## Ca3Mn2N4 (Pnna, #52)
r²SCAN results
m_e*[010]: 8.5 m_e
effective electron mass in the c direction: 11 m_e
electron effective mass along a: 16 m_e

## SrPtIrO6 (P312, #149)
r²SCAN results
conduction-band effective mass parallel to the ab plane: 4.8 m_e

## PbGaF5 (I4/m)
r²SCAN results
conduction-band effective mass parallel to the ab plane: 0.77 m_e
effective electron mass in the c direction: 0.80 m_e

## Ca2TaVO6 (P-1, #2)
r2SCAN+U results
electron effective mass at 2° from the c axis: 7.5 m_e
electron effective mass m_e* at 6° from a: 30 m_e

## AcWO4Br (C2/m)
r²SCAN results
electron effective mass m_e* at 2° from a: 1.7 m_e
m_e*[010]: 2.0 m_e
m_e* at 2° from the ab-plane normal: 2.2 m_e

## K2ZrAs2 (Ibam)
r2SCAN+rVV10 results
effective electron mass in the c direction: 1.2 m_e
m_e*[010]: 2.1 m_e
electron effective mass along a: 3.2 m_e

## Cs3NaTc2O8 (C2/m, #12)
r²SCAN results
m_e*[010]: 7.4 m_e
electron effective mass at 2° from the c axis: 19 m_e
CB effective mass m_e* at 2° from the a* direction: 39 m_e

## C10H8Cu3I3N2S (P-1, #2)
r2SCAN+rVV10 results
electron mass 8° off the [10−1] direction: 2.6 m_e
electron effective mass at 12° from the b axis: 7.1 m_e
electron mass 16° off the [101] direction: 32 m_e

## Zn2AsAt (I-42d, #122)
r2SCAN+rVV10 results
conduction-band effective mass parallel to the ab plane: 0.087 m_e
effective electron mass in the c direction: 0.10 m_e

## Co3U2O8 (Pnnm, #58)
r2SCAN+U results
electron effective mass along a: 3.4 m_e
effective electron mass in the c direction: 16 m_e

## BaAl4O7 (C2/c, #15)
r²SCAN results
electron effective mass m_e* at 26° from a: 0.42 m_e
m_e* at 26° from the ab-plane normal: 0.45 m_e
m_e*[010]: 0.46 m_e

## Sr2PbO4 (strontium orthoplumbate) (Pbam, #55)
r²SCAN results
effective electron mass in the c direction: 0.34 m_e
electron effective mass along a: 0.45 m_e
m_e*[010]: 0.46 m_e

## Na2PbPuS4 (P2/m)
r²SCAN results
m_e*[010]: 2.7 m_e
electron effective mass along a: 5.2 m_e

## V2O3(OH)3 (P-1, #2)
r2SCAN+U results
electron mass 12° off the [1−10] direction: 23 m_e

## Tl2Ag3(PO4)3 (C2/c)
r²SCAN results
electron effective mass at 7° from the c axis: 0.38 m_e
m_e*[010]: 0.40 m_e
CB effective mass m_e* at 7° from the a* direction: 0.44 m_e

## YAuSnSe3 (Pnma, #62)
r2SCAN+rVV10 results
electron effective mass along a: 0.27 m_e
m_e*[010]: 0.40 m_e
effective electron mass in the c direction: 1.7 m_e